First-principles data

Crystal	System	Theory	Remark	Log10 of the forward rate constant in s⁻¹ (200 °C, per site at unit coverages)	Log10 of the forward rate constant in s⁻¹ (300 °C, per site at unit coverages)	Log10 of the forward rate constant in s⁻¹ (400 °C, per site at unit coverages)	Log10 of the backward rate constant in s⁻¹ (300 °C, per site at unit coverages)
the reaction Co(acac)3* + O* → Co(acac)2* + CH3C(O)2CHC(CH3)O* on Co(0001)	acac: acetylacetonate	harmonic transition-state theory on r²SCAN+rVV10//rev-vdW-DF2	the same calculation in rev-vdW-DF2 missed its lab check on barriers; its magnetic state may differ from rev-vdW-DF2's; the barrier may be far too high, as the path may not begin at the reactant's lowest pose; DFT didn't follow the whole path	-6.7	-3.2	-0.7	-0.2